{"formula": "gaseous AsH(CF3)", "case": "name: hydrido(trifluoromethyl)arsenic", "xc": "B2GP-PLYP-D3(BJ)//ωB97X-D3(BJ)", "remark": "not checked against measurements", "vertical IP [eV]": 9.85, "adiabatic ionization energy (rearranged cation) [eV]": 8.78, "vertical electron affinity [eV]": 1.74, "adiabatic electron affinity [eV]": 1.87, "vertical photodetachment energy of the anion [eV]": 1.98}
{"formula": "amorphous In-Ga-Zn-O (In:Ga:Zn = 3:1:2)", "case": "O atom (bonded to 1 In and 3 Zn; 3.25 Å from the defect) at interstitial H (charge -1; as a hydroxyl; nearest metals Ga at 2.3 Å, In at 2.7 Å, In at 2.7 Å, Zn at 3.1 Å and In at 3.2 Å)", "xc": "r²SCAN", "remark": "such values missed their lab check; a learned potential made the glass; metals trap two of the electrons, and in HSE06 such forms are almost never as stable as charge +1; includes a lasting rearrangement of the glass", "¹⁷O quadrupolar coupling constant C_Q [MHz]": 2.69, "quadrupole asymmetry parameter η": 0.31}
{"formula": "hexagonal VSi₂", "sg": "P6₂22, hexagonal", "case": "isolated [21̄1̄0] nanowire with a diameter of 0.65 nm, made, 12 atoms/cell, cell formula V₄Si₈, 300 K, I ∥ wire axis", "xc": "RPBE on rescaled r2SCAN geometries", "remark": "not checked against measurements; partly reconstructed from the ideal cut; functionals differ widely on its moments", "Sharvin conductance at a Fermi-level offset of -0.2 eV [G₀]": 2.00, "Sharvin conductance at a Fermi-level offset of -0.1 eV [G₀]": 2.10, "Sharvin conductance at a Fermi-level offset of +0.1 eV [G₀]": 1.52, "Sharvin conductance at a Fermi-level offset of +0.2 eV [G₀]": 1.54}
{"formula": "anatase (TiO₂)", "case": "Ta substituting for Ti, atoms exchanged with reservoirs of the pure elements", "xc": "HSE06", "remark": "a hybrid suits this metal reservoir poorly; not checked against measurements", "defect formation energy E^f for a mid-gap Fermi level [eV]": -1.05, "defect charge state q (EF at midgap) [e]": 1, "defect formation energy of the +1 charge state for EF at the valence band edge [eV]": -2.89}
{"formula": "hexagonal CdAuLa", "sg": "P6̄2m, hexagonal", "case": "r2SCAN-relaxed structure", "xc": "HSE06", "a-axis ρ₀λ figure of merit in the constant-mean-free-path approximation [×10⁻¹⁶ Ω m²]": 19.6, "(ρ₀λ)_c, constant mean free path [×10⁻¹⁶ Ω m²]": 11.0, "ρ×λ figure of merit (constant mean free path, from the isotropic average of the conductivity tensor) [×10⁻¹⁶ Ω m²]": 15.5}
{"formula": "gaseous AsClBr", "case": "name: bromochloroarsenic", "xc": "ωB97M-V//ωB97X-D3(BJ)", "remark": "not checked against measurements; a ground state's spin is unsure", "adiabatic electron affinity [eV]": 1.84, "vertical photodetachment energy of the anion [eV]": 1.98}
{"formula": "bare Ge(100), with buckled dimers (p(2×2))", "case": "In atom (in C2H6In; bonded to 2 C, and to Ge of the surface) of reacted InMe3 (split into C2H6In (on Ge) and CH3 (on Ge)), coverage 0.78 per nm²", "xc": "r2SCAN ΔSCF on r2SCAN+rVV10 geometries", "remark": "its lab check passed, but had no case like this; its calibration, in a metal, may not carry over; other products may be lower", "EB(In 3d5/2) (adsorbate-free surface E_vac = 0, calibrated to one experimental line) [eV]": 449.27}
{"formula": "a rearranged form of amorphous SiO2 with OH, after adsorbing 0.7 HF per nm²", "case": "1.45 nm² cell", "xc": "HSE06//r2SCAN+rVV10", "remark": "a rebuilt layer, which a real surface needn't reach; one patch of a glass that a learned potential made", "valence band maximum of the slab's upper half relative to vacuum [eV]": -9.35, "conduction band edge of the slab's upper half on the absolute (vacuum) scale [eV]": -1.77}
{"formula": "gas-phase reaction In(nPr)Cl2 → InCl2 + nPr", "xc": "a collision-limit estimate on PBE0-D3(BJ)", "remark": "not checked against measurements", "upper bound on log10(k∞/s⁻¹) at 200 °C": -6.9, "upper bound on log10(k∞/s⁻¹) at 300 °C": -2.3, "upper bound on log10(k∞/s⁻¹) at 400 °C": 1.0}
{"formula": "oxygen vacancy (V_O) in the vicinity of the Al₂O₃/Al₀.₂₅Ga₀.₇₅N(0001) interface", "case": "0.8 Å into the amorphous Al2O3 from interface 1, the Ga face, (0001), of Al0.25Ga0.75N against Al2O3, at a site bonded to 2 Al + 1 Ga, Fermi level at the VBM of Al0.25Ga0.75N, against O2 molecules", "xc": "HSE06", "remark": "one site in one model; a nearby site is lower; a lower state of another sort isn't counted; a lower structure may be missing; not checked against measurements", "defect formation energy in charge state +2 [eV]": 0.52}
{"formula": "gaseous CClBrI⁻", "case": "singlet, anion of: bromochloroiodomethyl radical", "xc": "ωB97X-D3(BJ)", "zero-point energy [eV]": 0.129}
{"formula": "clean CoSi₂(111) surface with Si–Co–Si trilayer termination", "case": "O atom (bonded to C, and to Si of the surface) of intact adsorbed acetic acid, coverage 0.91 × 10¹⁴ cm⁻²", "xc": "RPBE ΔSCF on r2SCAN+rVV10 geometries", "remark": "not checked against measurements; at best metastable, as a reacted form is lower", "O 1s BE shift (after adding the work function of the surface without adsorbates, reference: O attached to C in AcOH vapor) [eV]": -0.06}
{"formula": "W", "sg": "Im-3m", "case": "Ta on W's site at the 1/2⟨111⟩ screw dislocation, Burgers vector 1/2⟨111⟩, line along ⟨111⟩, one defect per 8.2 Å of line", "xc": "r2SCAN on PBEsol geometries", "remark": "this method missed its lab check; only the best place tried, as it's hardly bound or is repelled", "defect–dislocation interaction energy, with attraction counted as positive [eV]": 0.00}
{"formula": "amorphous In-Ga-Zn oxide (In:Ga:Zn = 3:1:1)", "case": "O atom (bonded to 4 In; 3.72 Å from the defect) at interstitial H (charge +1; as a hydroxyl; nearest metals Ga at 2.6 Å, In at 2.6 Å, In at 2.6 Å, In at 3.0 Å and Zn at 3.2 Å)", "xc": "HSE06 on r2SCAN geometries", "remark": "such values missed their lab check; a learned potential made the glass", "¹⁷O quadrupolar coupling constant C_Q [MHz]": 2.10}
{"formula": "SiH₃SiHSiH₃* → SiH₃SiH* + SiH₃* on the Si-terminated ZrSi₂(021) surface (c < a < b)", "xc": "optB88-vdW//rev-vdW-DF2", "remark": "not checked against measurements; a bond is so stretched that an adsorbate may be little more than its pieces", "surface reaction energy ΔE, each adsorbate in its own cell [eV]": -0.80}
{"formula": "an N dangling bond (backed by two Si) near the interface of Si3N4 on the polar faces of Al0.25Ga0.75N", "case": "1.8 Å into the amorphous Si3N4 from interface 2, the N face, (000-1), of Al0.25Ga0.75N against Si3N4, total charge 0, reaction: among the atoms of N• + H2, a step that breaks N-H and N-H and forms N-Si, N-H and Si-H", "xc": "r2SCAN + transition-state theory with a kT/h prefactor", "remark": "one path at one site in one model; a more direct path may be much lower; not checked against measurements", "base-10 logarithm of the zero-point-corrected forward rate in s⁻¹ at 125 °C": -12.1, "base-10 logarithm of the zero-point-corrected forward rate in s⁻¹ at 400 °C": -1.7}
{"formula": "gas-phase dissociative electron attachment e⁻ + SiH2(tBu) → SiH2⁻ + tBu", "xc": "B2GP-PLYP-D3(BJ)//ωB97X-D3(BJ)", "remark": "not checked against measurements", "0 K thermochemical limit for the reaction [eV]": 1.37}
{"formula": "gas-phase electron–MoFCl₄ collision process yielding the MoFCl₃⁺ fragment ion, a neutral Cl atom and 2 free electrons", "xc": "PBE0-D3(BJ)//ωB97X-D3(BJ)", "remark": "not checked against measurements", "0 K thermochemical limit for the reaction [eV]": 11.05}
{"formula": "cubic Cu", "sg": "Fm3̄m, cubic", "case": "pair of substitutional Mo and Cl atoms on the Cu sublattice, supercell size 108 sites, actual separation 4.92 Å, lattice-site separation 5.05 Å, 1 shared neighboring host atom", "xc": "r²SCAN", "closest Cl-Cu contact [Å]": 2.41, "offset Δr(Cl) from the lattice site [Å]": 0.15}
{"formula": "a-InGaZnO₄ (cooling rate 3 K/ps)", "case": "O atom (of a hydroxyl; neighbours In at 2.13 Å (which has 6 O), Zn at 2.29 Å (5 O), In at 2.35 Å (6 O); H at 1.002 Å; 1.0 Å from the defect) at interstitial H (charge -1; as a hydroxyl; nearest metals Ga at 2.4 Å, Zn at 2.6 Å, Ga at 2.6 Å, In at 2.7 Å and In at 2.9 Å)", "xc": "LAK ΔSCF on r2SCAN geometries", "remark": "a learned potential made the glass; metals trap two of the electrons, and in HSE06 such forms are almost never as stable as charge +1; includes a lasting rearrangement of the glass; without the cell's charged background, about 0.2 eV higher per unit of positive charge", "O 1s binding energy relative to the average for oxygen in the defect-free film [eV]": 0.48}
{"formula": "Ni–Xe pair (neutral atoms, isolated)", "case": "lowest-energy state found, zero impact parameter, as a function of c.m. collision energy", "xc": "scalar-relativistic Hartree-Fock", "remark": "not checked against measurements", "r_min at 1 eV [Å]": 2.771, "r_min at 3 eV [Å]": 2.251, "r_min at 10 eV [Å]": 1.742, "r_min at 30 eV [Å]": 1.410, "r_min at 100 eV [Å]": 1.109, "r_min at 300 eV [Å]": 0.876}
{"formula": "amorphous Si3N4 with 4.3 NH2 and 4.3 NH per nm²", "case": "reaction NMe3 → C3H9N* (in which the surface's N-Si bond parts; NMe3 = trimethylamine), 1.16 nm² cell, gas at 10 Pa", "xc": "transition-state theory on rev-vdW-DF2//r2SCAN+rVV10", "remark": "this method missed its lab check on sticking probabilities; its edge-sharing tetrahedra may be unusually reactive; one patch of a glass that a learned potential made; the slab has a lower form", "activation energy of the reaction from the adsorbed state, from the local Arrhenius slope at 250 °C [eV]": 1.29, "log10 of the forward rate constant from the adsorbed state (s⁻¹) at 250 °C": -1.2, "log10 of the one-way (forward) rate per site in s⁻¹ at 250 °C, with no reverse reaction": -8.6}
{"formula": "cubic ordered Mg₀.₅Cd₀.₅Ag", "sg": "Fm3̄m, cubic", "case": "single-crystalline, specularity parameter p = 0, average over crystal orientations", "xc": "r2SCAN + a Boltzmann size-effect model", "remark": "not checked against measurements; its bulk resistivity comes from a calculation that missed its lab check", "thin-film resistivity at 295 K and 5 nm thickness [μΩ cm]": 12.7, "thin-film resistivity at 295 K and 10 nm thickness [μΩ cm]": 8.81, "thin-film resistivity at 295 K and 20 nm thickness [μΩ cm]": 6.64, "thin-film resistivity at 295 K and 50 nm thickness [μΩ cm]": 5.24}
{"formula": "gas-phase electron-impact dissociative ionization e + Ta(SH)₂ → Ta(SH)⁺ + SH + 2e", "xc": "r2SCAN-D4//ωB97X-D3(BJ)", "remark": "not checked against measurements; a ground state's spin is unsure", "0 K thermochemical limit for the reaction [eV]": 11.07}
{"formula": "SiH(NMe2)3 adsorbed on bare Cu2O(111)", "case": "0.81 intact molecules per nm²", "xc": "r2SCAN+rVV10", "remark": "at best metastable, as a reacted form is lower in r2SCAN+rVV10", "adsorbate charge state from Bader charge analysis (net charge, electron gain negative) [e]": 0.13, "ΔE_vac on adsorption [eV]": -1.39}
{"formula": "vacancy of Sn beside a vacancy of S in free-standing monolayer 1T-SnS2", "xc": "r2SCAN+rVV10", "remark": "such values missed their lab check", "(+2/0) CTL above the VBM [eV]": 0.67, "(+2/0) CTL below the CBM [eV]": 1.29, "defect level ε(+2/0) with respect to the vacuum level [eV]": -6.45}
{"formula": "orthorhombic Co₃B", "sg": "Pnma, orthorhombic", "xc": "rev-vdW-DF2", "remark": "not checked against measurements", "Gibbs formation energy at 200 °C, harmonic phonons [eV per atom]": -0.193, "Gibbs formation energy at 300 °C, harmonic phonons [eV per atom]": -0.195, "Gibbs formation energy at 400 °C, harmonic phonons [eV per atom]": -0.196}
{"formula": "gas-phase dissociative electron attachment e⁻ + BH2(SMe) → BH2⁻ + SMe", "xc": "B2GP-PLYP-D3(BJ)//ωB97X-D3(BJ)", "remark": "not checked against measurements; a ground state's spin is unsure", "0 K thermochemical limit for the reaction [eV]": 4.53}
{"formula": "gaseous Si(NMe2)3(iPr-amd)", "case": "iPr-amd: N,N'-diisopropylacetamidinato", "xc": "PBE0-D3(BJ)", "closest Si-N separation between the central atom and its ligands [Å]": 1.716, "largest Si-N separation between central Si and a ligand N [Å]": 3.902, "intrinsic atomic orbital charge on the central Si [e]": 1.47, "q_Bader(Si), central atom [e]": 3.15}
{"formula": "interstitial H in amorphous In-Zn oxide (In:Zn = 5:1)", "case": "Fermi level at the conduction band minimum, against ½H2", "xc": "DD-PBE0", "remark": "a learned potential made the glass; not checked against measurements; some of its traps are shallow in r2SCAN, and may ionise in a larger cell", "standard deviation of the formation energy over sites, charge state -1 [eV]": 0.47}
{"formula": "gaseous SbH2(vinyl)", "case": "name: dihydrido(vinyl)antimony", "xc": "ωB97M-V//ωB97X-D3(BJ)", "energy of the rearranged cation relative to the cation at the neutral geometry [eV]": -1.92}
{"formula": "clean 2×1-reconstructed Si(001) surface with one Ga atom at the nearest like surface site to which the reaction site is not bonded", "case": "reaction GeH4(g) → GeH3* + H* (dissociative adsorption) at the two atoms of one dimer (bare Si and bare Si), lateral cell area of 2.36 nm²", "xc": "transition-state theory on rev-vdW-DF2//r2SCAN+rVV10", "remark": "r2SCAN+rVV10 missed its lab check on barriers", "log10 of the number of barrier crossings per second per free site from the gas at 1 Torr, 400 °C": 2.2, "log10 of the number of barrier crossings per second per free site from the gas at 1 Torr, 600 °C": 2.4, "log10 of the number of barrier crossings per second per free site from the gas at 1 Torr, 800 °C": 2.6, "log10 of the number of barrier crossings per second per free site from the gas at 1 Torr, 1000 °C": 2.7, "log10[k(400 °C)/s⁻¹], starting from the adsorbed state": 8.4, "log10[k(600 °C)/s⁻¹], starting from the adsorbed state": 9.1}